## C₉H₅N in P1̄, triclinic, at 1 GPa
r2SCAN+D3(BJ) results
hole mass (harmonic mean over directions): 3.647 m_e

## CaGeTe₂ in Imma, orthorhombic
DFT (r2SCAN) results
hole mass (harmonic mean over directions): 0.103 m_e
energy relative to the R-3m order: -7.461 meV/atom

## Zn₃Mg₂S₅ in Imm2, orthorhombic, -0.5% uniaxial strain along [010]
DFT (r2SCAN) results
hole mass (harmonic mean over directions): 0.533 m_e
energy relative to the unstrained cell: 0.140 meV/atom
uniaxial stress, positive in tension: -0.373 GPa

## CdI3 in C2
DFT (PBEsol) results
hole mass (harmonic mean over directions): 1.256 m_e
median energy of the optical transitions: 4.592 eV

## Ag₂SbGaTe₄ in Aem2, orthorhombic
DFT (r2SCAN) results
hole mass (harmonic mean over directions): 0.465 m_e
energy relative to the Fmm2 order: 35.49 meV/atom

## C₂₀H₁₀N₂ in P1̄, triclinic
r2SCAN+D3(BJ) results
hole mass (harmonic mean over directions): 3.003 m_e

## Sc₂AgCuS₃Te in Cm, monoclinic, on the lattice of CuAgAl2S3Te
MS2 results
hole mass (harmonic mean over directions): 0.876 m_e

## AlInPAs in P3m1, trigonal, -1.5% uniaxial strain along [1-100]
MGGAC results
hole mass (harmonic mean over directions): 0.329 m_e

## Al₄Ga₂P₃Sb₃ in P4̄m2, tetragonal, -1.2% biaxial strain in the (001) plane
DFT (PBEsol) results
hole mass (harmonic mean over directions): 0.182 m_e
energy relative to the unstrained cell: 2.383 meV/atom
mean in-plane stress, positive in tension: -1.286 GPa

## Ag₂Ba₂O₂Se in Immm, orthorhombic
DFT (r2SCAN) results
hole mass (harmonic mean over directions): 0.963 m_e

## C10Br8N2 in P21/c, at 1 GPa
DFT (LDA) results
remark: doubtful
hole mass (harmonic mean over directions): 2.602 m_e

## C₁₀H₈N₂O₂Te in P1̄, triclinic
optB88-vdW results
remark: doubtful
hole mass (harmonic mean over directions): 1.929 m_e

## B-Ta2O5 in C2/c
DFT (r2SCAN) results
hole mass (harmonic mean over directions): 3.907 m_e

## Li3NbS2Se2 in Cmm2, +0.8% biaxial strain in the (100) plane
DFT (r2SCAN) results
remark: doubtful
hole mass (harmonic mean over directions): 1.894 m_e

## LaScAl2O6 in Imm2, +0.8% biaxial strain in the (001) plane
vdW-DF results
hole mass (harmonic mean over directions): 1.181 m_e

## Ag2Al2S3Te in C2
DFT (PBEsol) results
remark: doubtful
hole mass (harmonic mean over directions): 0.426 m_e

## Cs2CdAsH in P21/m
mBJ results
remark: doubtful
hole mass (harmonic mean over directions): 0.543 m_e

## Mg₆SSeTe₄ in P3m1, trigonal, +3.38% shear strain between [0001] and [11-20]
DFT (PBEsol) results
hole mass (harmonic mean over directions): 0.550 m_e
energy relative to the unstrained cell: 1.116 meV/atom
shear stress: 0.349 GPa

## B5PAs3Sb in R3m, +1% biaxial strain in the (0001) plane
DFT (PBEsol) results
hole mass (harmonic mean over directions): 0.284 m_e
energy relative to the unstrained cell: 2.925 meV/atom
mean in-plane stress, positive in tension: 3.337 GPa

## RbK4CuBi2 in R-3m
AK13 results
remark: doubtful
hole mass (harmonic mean over directions): 1.731 m_e

## Bi₂Sc₂Sb₂S₉ in Cm, monoclinic
rev-vdW-DF2 results
hole mass (harmonic mean over directions): 0.455 m_e

## Al3GaSe6 in Cm, +3% biaxial strain in the (001) plane
DFT (PBEsol) results
hole mass (harmonic mean over directions): 0.518 m_e
energy relative to the unstrained cell: 7.997 meV/atom
mean in-plane stress, positive in tension: 1.625 GPa

## KFr₃Br₄ in Cmmm, orthorhombic
rSCAN results
remark: doubtful
hole mass (harmonic mean over directions): 1.471 m_e

## P₄SeO₇ in P1̄, triclinic
rev-vdW-DF2 results
remark: doubtful
hole mass (harmonic mean over directions): 2.166 m_e